[r2SCAN] CaFe2Al3 (space group Cmcm), neutral Ca vacancy, 24-atom cell: near-Fermi-level density of states (DOS, window half-width ≈ 0.4 eV) = 0.540 states/eV per atom, spin polarisation in the vicinity of the Fermi level = -19.48 %, total spin magnetic moment of the cell = 11.46 μB, largest local magnetic moment (spin contribution) = 1.769 μB
[r2SCAN] W₃MoGe₂Si₆ (space group C2/m): near-Fermi-level density of states (DOS, window half-width ≈ 0.4 eV) = 0.120 states/eV per atom
[vdW-DF3-opt1] Y2Pd3PtGe4 (space group C222): near-Fermi-level density of states (DOS, window half-width ≈ 0.4 eV) = 0.506 states/eV per atom
[r2SCAN+rVV10] MgNi2Sb (space group Fm-3m), Mn substituting for Ni, 1 in 16: near-Fermi-level density of states (DOS, window half-width ≈ 0.4 eV) = 0.419 states/eV per atom, spin polarisation in the vicinity of the Fermi level = 0.95 %, total spin magnetic moment of the cell = 3.691 μB, largest local magnetic moment (spin contribution) = 3.622 μB
[HISS] Zr₂Zn₃Ga₃ (space group Pmmm), neutral point defect Vac_{Ga} (next to 2 Ga, 6 Zn and 4 Zr), 32-atom supercell: near-Fermi-level density of states (DOS, window half-width ≈ 0.4 eV) = 0.255 states/eV per atom
[vdW-DF-cx] Ca4AuAg2 (space group R-3m), Cu substituting for Ag, 1 in 8: near-Fermi-level density of states (DOS, window half-width ≈ 0.4 eV) = 0.683 states/eV per atom
[PBEsol] D022 titanium trialuminide, point defect Au_{Ti}, 1 out of 9: near-Fermi-level density of states (DOS, window half-width ≈ 0.4 eV) = 0.451 states/eV per atom
[r2SCAN] Ti₇CN₆ (space group C2/m), neutral point defect Vac_{N} (site 1 of 3), 42-atom supercell: near-Fermi-level density of states (DOS, window half-width ≈ 0.4 eV) = 0.391 states/eV per atom
[PBEsol] Ti₅Mn₄Fe (space group P4/mmm): near-Fermi-level density of states (DOS, window half-width ≈ 0.4 eV) = 1.026 states/eV per atom, spin polarisation in the vicinity of the Fermi level = -32.13 %, largest local magnetic moment (spin contribution) = 0.858 μB
[SG4] K2NaZnF6 (space group I4/m), Al substituting for Zn, 1 in 4: near-Fermi-level density of states (DOS, window half-width ≈ 0.4 eV) = 0.556 states/eV per atom
[GFN1-xTB (tight binding)] 1T-niobium disulphide, point defect Ru_{Nb}, 1 out of 9 (remark: doubtful: it relaxed to a cell whose proportions differ from the given one's by over 8%): near-Fermi-level density of states (DOS, window half-width ≈ 0.4 eV) = 0.811 states/eV per atom
[BEEF-vdW] Ba2MnPt3Sn4 (space group P-4m2): near-Fermi-level density of states (DOS, window half-width ≈ 0.4 eV) = 0.571 states/eV per atom, spin polarisation in the vicinity of the Fermi level = -4.64 %, largest local magnetic moment (spin contribution) = 3.714 μB